First-principles data

alpha-gallium mononitride, aluminum on the gallium site, chemical potentials referenced to the elemental phases; HSE (remark: not checked against measurements); formation energy with Fermi level in mid gap: -1.86 eV; most stable charge with Fermi level in mid gap: 0.00 e; formation energy with Fermi level at valence band top (charge 0): -1.86 eV
GaAl7N8 in Cm, No. 8, tantalum at an interstitial site, chemically ordered alloy, elemental reservoirs (Δμ_i = 0 for all species); r2SCAN with HSE06 band edges (remark: a lower state may be missing; an unsure finite-size correction; not checked against measurements); formation energy with Fermi level in mid gap: 9.21 eV; most stable charge with Fermi level in mid gap: 3 e
InAl7N8 in Cm, No. 8, tin on the indium site, chemically ordered alloy, elemental reservoirs (Δμ_i = 0 for all species); HSE (remark: a lower state may be missing; not checked against measurements); formation energy with Fermi level in mid gap: 0.01 eV; most stable charge with Fermi level in mid gap: 1 e; formation energy with Fermi level at valence band top (charge +1): -2.26 eV
rutile magnesium difluoride in P4_2/mnm, No. 136, copper at an interstitial site, chemical potentials referenced to the elemental phases; HSE (remark: a lower state may be missing; not checked against measurements); formation energy with Fermi level in mid gap: 3.03 eV; most stable charge with Fermi level in mid gap: 1 e; formation energy with Fermi level at valence band top (charge +2): -5.32 eV; formation energy with Fermi level at valence band top (charge +1): -1.71 eV; formation energy with Fermi level at valence band top (charge -1): 14.09 eV
zinc blende indium monophosphide in F-43m, No. 216, palladium at an interstitial site, chemical potentials referenced to the elemental phases; r2SCAN+rVV10 with HSE06 band edges (remark: a lower state may be missing; not checked against measurements); formation energy with Fermi level in mid gap: 0.81 eV; most stable charge with Fermi level in mid gap: 0.00 e
2H-MoS2 in P63/mmc, Se on S's site, with the pure elements as reservoirs; r2SCAN+rVV10 with HSE06 band edges (remark: not checked against measurements); formation energy with Fermi level in mid gap: 0.37 eV; most stable charge with Fermi level in mid gap: 0.00 e
o-hafnium(IV) oxide in Pca2_1, No. 29, barium on the hafnium site, chemical potentials referenced to the elemental phases; rev-vdW-DF2 with HSE06 band edges (remark: not converged with the cell's size; not checked against measurements); formation energy with Fermi level in mid gap: 5.35 eV; most stable charge with Fermi level in mid gap: -2 e
YAG (yttrium aluminium garnet), ruthenium on the aluminum site, Wyckoff 16a site with 6 O neighbours, mean distance 1.92 Å, chemical potentials set to the elemental phases; HSE (remark: a hybrid suits this metal reservoir poorly; not checked against measurements); formation energy with Fermi level in mid gap: 5.98 eV; most stable charge with Fermi level in mid gap: 0.00 e; formation energy with Fermi level at valence band top (charge +2): 1.40 eV; formation energy with Fermi level at valence band top (charge +1): 3.02 eV; formation energy with Fermi level at valence band top (charge 0): 5.98 eV; formation energy with Fermi level at valence band top (charge -1): 10.36 eV
rhombohedral barium metatitanate, potassium at an interstitial site, chemical potentials referenced to the elemental phases; HSE (remark: a lower state may be missing; not checked against measurements); formation energy with Fermi level in mid gap: 5.17 eV; most stable charge with Fermi level in mid gap: 1 e; formation energy with Fermi level at valence band top (charge +1): 3.03 eV
anatase titanium(IV) oxide, silicon on the oxygen site, chemical potentials referenced to the elemental phases; rev-vdW-DF2 with HSE06 band edges (remark: an unsure finite-size correction; not checked against measurements); formation energy with Fermi level in mid gap: -4.65 eV; most stable charge with Fermi level in mid gap: 6 e
2H-WS2 in P63/mmc, Bi on S's site, with the pure elements as reservoirs; rev-vdW-DF2 with HSE06 band edges (remark: not converged with the cell's size; not checked against measurements); formation energy with Fermi level in mid gap: 2.64 eV; most stable charge with Fermi level in mid gap: -1 e
cubic yttrium sesquioxide in Ia-3, No. 206, bismuth on the yttrium site, Wyckoff 8a site with 6 O neighbours, mean distance 2.28 Å, chemical potentials set to the elemental phases; rev-vdW-DF2 with HSE06 band edges (remark: not checked against measurements); formation energy with Fermi level in mid gap: 6.28 eV; most stable charge with Fermi level in mid gap: 0.00 e
wurtzite cadmium monosulfide, oxygen at an interstitial site, chemical potentials referenced to the elemental phases; r2SCAN+rVV10 with HSE06 band edges (remark: a lower state may be missing; not checked against measurements); formation energy with Fermi level in mid gap: 0.07 eV; most stable charge with Fermi level in mid gap: 0.00 e
C in Fd-3m, Ca on C's site, with the pure elements as reservoirs; HSE (remark: not checked against measurements); formation energy with Fermi level in mid gap: 16.43 eV; most stable charge with Fermi level in mid gap: -1 e; formation energy with Fermi level at valence band top (charge +2): 14.25 eV; formation energy with Fermi level at valence band top (charge +1): 15.10 eV; formation energy with Fermi level at valence band top (charge 0): 16.70 eV; formation energy with Fermi level at valence band top (charge -1): 19.08 eV
cubic zinc monoselenide, germanium on the zinc site, chemical potentials referenced to the elemental phases; HSE (remark: not checked against measurements); formation energy with Fermi level in mid gap: 2.48 eV; most stable charge with Fermi level in mid gap: 1 e; formation energy with Fermi level at valence band top (charge +2): 0.17 eV; formation energy with Fermi level at valence band top (charge +1): 1.26 eV; formation energy with Fermi level at valence band top (charge 0): 2.58 eV
4H-SiC in P63mc, interstitial Mn, in the growth that favours it most, with chemical potentials relative to the elements of -0.39 eV for Mn; r2SCAN with HSE06 band edges (remark: a lower state may be missing; not checked against measurements); formation energy with Fermi level in mid gap: 5.39 eV